Simulation summary

- Mo4S6TeSe, sheet, -1.5% biaxial strain in its plane: PBE (remark: doubtful) VBM depth below vacuum 6.0 eV
- InScS₃, sheet: LDA VBM depth below vacuum 6.6 eV
- SnS2, sheet, +0.75% biaxial strain in its plane: PBEsol VBM depth below vacuum 6.9 eV
- stannic selenide, sheet: HSE06 VBM depth below vacuum 6.5 eV
- nickelous chloride, sheet: r2SCAN VBM depth below vacuum 7.3 eV
- ordered SnS₀.₅Se₀.₅, sheet: rSCAN VBM depth below vacuum 4.4 eV
- ordered Hf₀.₅Ti₀.₅Se₂, sheet, fixed HfZrSe₄ cell: PBEsol VBM depth below vacuum 5.5 eV
- ordered SnSe₁.₅S₀.₅, sheet: LDA VBM depth below vacuum 6.2 eV
- ordered PbS₀.₅Se₀.₅, sheet, uniaxial strain ε_yy = +1%, y in-plane and ⊥ shortest lattice vector: PBE (remark: doubtful) VBM depth below vacuum 4.4 eV
- SnGeSb₄Se₈, sheet: LDA VBM depth below vacuum 5.2 eV
- hafnium trisulphide, sheet, under an in-plane biaxial strain of +2.4%: HSE06 VBM depth below vacuum 6.6 eV
- HfZrS₂Se₂, sheet: optB86b-vdW VBM depth below vacuum 6.0 eV